First-principles data

the gas-phase dissociation CrCp(CO)(NO)⁺ → CrCp(NO)⁺ + CO by ωB97M-V//ωB97X-D3(BJ) (remark: not checked against measurements; a ground state's spin is unsure; spin-contaminated) -> dissociation energy at 0 K 1.10 eV
amorphous ternary oxide containing indium and zinc in a mole ratio of 1 to 5, Zn atom (bonded to 5 O at 1.95 to 2.23 Å), sample 4, generated by quenching, no defect introduced by LAK on r²SCAN geometries (remark: such values missed their lab check; a learned potential made the glass) -> ⁶⁷Zn quadrupolar coupling constant C_Q 6.3 MHz
zinc-blende GaP [F-43m], Hf on Ga's site, charge 0, spin 1/2, about D2 symmetry, nucleus: Ga with 4 P at 2.35 to 2.36 Å, 7.74 Å from the atom with the most spin, mean of 4 alike by PBEsol on HSE06 geometries (remark: the isotropic part lacks core polarization) -> A<sub>iso</sub>(⁶⁹Ga) 11.7 MHz, axial hyperfine coupling constant b of ⁶⁹Ga (with A∥ = a + 2b) 0.41 MHz
decomposition of chemisorbed or physisorbed SiH<sub>2</sub> to surface-bound SiH and H on Si/Ti-terminated Ti<sub>5</sub>Si<sub>3</sub>(0001) by rev-vdW-DF2 (remark: the program warned about an electronic state; the barrier may be too low, as DFT didn't follow the whole path) -> Si-H bond length in the transition state (breaking bond) 2.12 Å, magnitude of the TS imaginary frequency with the slab atoms held fixed 309 cm^-1, q<sub>ads</sub>(TS), net Bader charge -0.98 e, zero-point energy contribution to the forward activation barrier -0.07 eV
amorphous gallium zinc oxide (5:1 Ga:Zn) with one O replaced by F, O site, first coordination shell in the undefected structure: 3 Ga at 1.83, 1.84, 1.92 Å by DD-PBE0 (remark: a learned potential made the glass; not checked against measurements; one site in one model; includes a lasting rearrangement of the glass) -> Fermi level, counted upwards from the conduction band minimum, at which the ion takes two electrons and parts into a neutral O vacancy and a distant ion (charge +1) -1.21 eV
GaN(0001) with every top Ga atom capped, three in four by OH and one in four by H<sub>2</sub>O, reaction O-H* + SiH3(NiPr2) → O-SiH3* + HNiPr2 (first ligand exchange), in-plane supercell area 1.05 nm² by r²SCAN+rVV10 (remark: this method missed its lab check on barriers; other bonds change too; the polar slab has an unscreened field) -> activation energy from an intermediate 0.24 eV, E<sub>TS</sub> relative to separated reactants -0.33 eV, backward barrier from the adsorbed products 0.72 eV, overall activation energy, largest rise from any state to a later one, with desorption included 0.46 eV
a-InGaZnO<sub>4</sub> (cooling rate 270 K/ps), O atom (neighbours Ga at 1.90 Å (which has 5 O), Ga at 2.00 Å (5 O), In at 2.16 Å (4 O); 3.54 Å from the defect) at an O vacancy with one H 3.7 Å away (charge 0; as H on metal; the missing O was bonded to 2 In and 1 Ga; the metals nearest to the vacant site are In at 2.0 Å, Zn at 2.2 Å, Zn at 2.6 Å, Zn at 2.7 Å and Ga at 2.9 Å) by HSE06 on r²SCAN geometries (remark: not checked against measurements; a learned potential made the glass; it may ionize in a larger cell) -> Fermi contact coupling A<sub>iso</sub> of ¹⁷O -66.5 MHz, ¹⁷O HFC tensor principal value of least magnitude -55.4 MHz, ¹⁷O hyperfine principal value (intermediate in magnitude) -55.8 MHz, ¹⁷O hyperfine tensor eigenvalue of greatest magnitude -88.2 MHz
aqueous cleavage of the Si-Si bond of Si(OH)3-SiH2PH2 (a cluster model of phosphorus-doped silicon) by F⁻, associative attack at 1 molar etchant, with 3 more water molecules included explicitly by ωB97M-V/SMD//B3LYP-D4 (remark: this method missed its lab check) -> contribution of the gas-phase electronic energy to Δ‡G at T = 25 °C -141.9 kJ mol⁻¹, ΔΔG‡_solv (continuum model, 25 °C) 121.8 kJ mol⁻¹, zero-point vibrational energy (ZPVE) contribution to the Gibbs energy of activation at 25 °C 7.7 kJ mol⁻¹, thermal enthalpy contribution to the Gibbs free energy of activation at 25 °C -0.1 kJ mol⁻¹, entropic contribution (−TΔS‡) to the Gibbs free energy of activation at 25 °C 52.9 kJ mol⁻¹
surface reaction SiH<sub>3</sub>N(CH<sub>3</sub>)<sub>2</sub>* → SiH<sub>2</sub>N(CH<sub>3</sub>)<sub>2</sub>* + H* over CoSi(100) (Co/Si termination) at a Me-amd coverage of 3.2 per nm², 1.56 nm² cell, Me-amd: N,N'-dimethylacetamidinate by optB88-vdW//rev-vdW-DF2 (remark: the same calculation in rev-vdW-DF2 missed its lab check on clean surfaces' barriers; the layer has a lower arrangement that the search missed; any barrier to entering the layer is left out) -> energy of the activated complex relative to the reactant in the gas phase -0.31 eV
aqueous reaction between the NH<sub>2</sub>O⁻ anion and Si(SiH<sub>3</sub>)F<sub>2</sub>-H (a cluster analogue of silicon) that breaks the Si–H bond, associative attack at 1 molar etchant, with 3 more water molecules included explicitly by DLPNO-CCSD(T)/CBS//B3LYP-D4 plus ωB97M-V/SMD solvation (remark: this method missed its lab check) -> Gibbs free energy of activation ΔG‡ at 25 °C for the greatest climb from the reactants or any previously reached minimum (whether or not on the path) 67.7 kJ mol⁻¹, per-bond log10 TST rate (rate in s⁻¹) for 1 M etchant at T = 25 °C 0.9
a-HfO<sub>2</sub> on a-In<sub>2</sub>O<sub>3</sub>, added F atom (bonded to 3 In at 2.30 to 2.35 Å; 3.3 Å into the amorphous In2O3 from the interface) at an O vacancy with added 2 F (charge 0; 5.5 Å into the amorphous In2O3 from the interface) in a stack by PBEsol ΔSCF on HSE06 geometries (remark: atoms' shifts narrowly missed their lab check; one small model of the interface; includes a wider rearrangement of the stack) -> F 1s peak position (binding energy, amorphous In<sub>2</sub>O<sub>3</sub> VBM at zero, calibrated to one experimental peak) 682.24 eV
4H-SiC [P63mc], Rh on Si's site, 4H polytype, charge -1, spin 1, on the hexagonal site of Si, about Cs symmetry, nucleus: C with 4 Si at 1.87 to 1.89 Å, 4.77 Å from the atom with the most spin, mean of 4 alike by r²SCAN on HSE06 geometries (remark: the ground state is unsure) -> spin-up minus spin-down electron count in the atom's Voronoi cell 0.017 electrons